DFT results

The recoil ejection of SiCl from the surface of Si₀.₅Ge₀.₅(100)-(2×1) with one H per dimer atom and 1.6 Cl per nm² substituted for H (individual trajectory after a 8.05 eV surface-normal kick toward the vacuum on SiCl as a whole, linked to the slab by 3 Si–Ge bonds, its Si located 1.94 Å below the uppermost atom, 1.22 nm² cell at 0 K) was studied in r²SCAN molecular dynamics, where its gain in potential energy (at 10.32 fs) equals 0.87 eV, its gain in potential energy (at 23.74 fs) equals 2.80 eV, its gain in potential energy (at 36.57 fs) equals 4.24 eV, its gain in potential energy (at 54.17 fs) equals 5.18 eV, its gain in potential energy (at 73.97 fs) equals 5.50 eV and its gain in potential energy (at 98.17 fs) equals 5.83 eV. The recoil ejection of HfF4 from the surface of rearranged form of amorphous HfO2 with F, then modified (O replaced by 2 F: 2.5 per nm²) (kick along the outward normal to the group HfF4 as a whole with ligands that it shared with its neighbours, which has 1 Hf-F, 1 Hf-O and 3 F-Hf bonds to the surface and whose Hf lies 1.86 Å below the highest atom, 1.19 nm² cell at 0 K, one trajectory after a recoil of 9.157 eV) was studied in r²SCAN molecular dynamics (remark: may be off, as the trajectory didn't conserve energy well; a learned potential made the glass), where its gain in potential energy (at 20.04 fs) equals 1.43 eV, its gain in potential energy (at 44.04 fs) equals 3.22 eV, its gain in potential energy (at 74.04 fs) equals 5.20 eV, its gain in potential energy (at 116.04 fs) equals 6.24 eV, its gain in potential energy (at 167.04 fs) equals 6.81 eV and its gain in potential energy (at 224.04 fs) equals 6.50 eV. Within r²SCAN molecular dynamics, one impact of a neutral 50 eV Ar atom on bare Ru(0001) (incident along the normal, on a line that passes 1.49 Å from Ru at the top and 1.54 Å from Ru at the top, slab at 0 K, depths below the host's highest atom, negative above it) (remark: one trajectory, not a mean) is found to have a gain in potential energy (at 0.8 fs) of -0.03 eV, a gain in potential energy (at 5 fs) of 0.01 eV, a gain in potential energy (at 9.2 fs) of 0.37 eV, a gain in potential energy (at 13.4 fs) of 1.82 eV, a gain in potential energy (at 17.8 fs) of 7.45 eV and a gain in potential energy (at 22.7 fs) of 21.23 eV. Within r²SCAN molecular dynamics, the recoil ejection of AlF2 from the surface of rearranged form of amorphous Al2O3 with F, then modified (O replaced by 2 F: 0.9 per nm²) (individual trajectory after a 15.64 eV surface-normal kick toward the vacuum on AlF₂ as a whole, linked to the slab by 2 Al–O bonds, its Al located 1.32 Å below the uppermost atom, 1.11 nm² cell at 0 K) (remark: a learned potential made the glass) is found to have a gain in potential energy (at 67.79 fs) of 9.16 eV, a gain in potential energy (at 86.89 fs) of 9.82 eV and a gain in potential energy (at 113.53 fs) of 10.48 eV. Within r²SCAN molecular dynamics, one impact of a neutral 25 eV Ar atom on amorphous SiO2 with 1.4 free OH per nm² (incident along the normal, aimed at a point 0.1 Å from the highest Si atom, on a line that passes 1.28 Å from O at the top and 1.96 Å from H 0.1 Å above the top, slab at 0 K, depths below the host's highest atom, negative above it) (remark: the total energy wasn't well conserved; one trajectory, not a mean; a learned potential made the glass) is found to have a gain in potential energy (at 502 fs) of 4.80 eV.